Calculated properties

a parallel bilayer of H-WTe2 on PtS2 in AbC BcB stacking (stacking listed bottom to top, anions in uppercase, layers strained to a common in-plane lattice constant) was studied in HSE06-D3(BJ) on r2SCAN+rVV10 geometries (remark: not checked against measurements; sensitive to the layer spacing, which this method didn't relax), where its energy relative to AbC AbA stacking equals -11.40 meV per unit cell.